According to DFT-r2SCAN, orthorhombic tungsten titanium oxide WTi3O8 in Cmmm has a maximum spin magnetic moment on a single atom of 0.384 μB.
At the SCAN level, tetragonal B2TaNbO8 in I-4m2 shows a harmonic mean of the directional hole effective masses of 1.838 mₑ.
At the revPBE level, rhombohedral intermetallic Pt3Sn in R-3m shows a mean density of states in a window of roughly ±0.4 eV centred on EF of 0.307 states/eV per atom.
According to DFT-PBE, the (10-10) surface of GaSe in P63/mmc (16.3 Å film) has a γ_surf of 0.28 J m⁻².
According to PET-OMat-S (machine-learned potential), tetragonal intermetallic MnFe2Co in P4mm has a volume of 11.4 Å^3/atom.
At the DFT-PBEsol level, tetragonal ordered Hf0.5Ti0.5N in P4/mmm shows an E_form of -1.94 eV per atom.
According to DFT (LDA), trigonal Zr3CN2 in P-3m1 has a mean density of states in a window of roughly ±0.2 eV centred on EF of 0.297 states/eV per atom.
At the PET-MAD-S 1.6 (machine-learned potential) level, a neutral magnesium-on-lead antisite defect (Mg_Pb) in trigonal intermetallic Mg2Pb in P-3m1 (magnesium-rich, 27 atoms/cell) shows an E_form of -0.04 eV.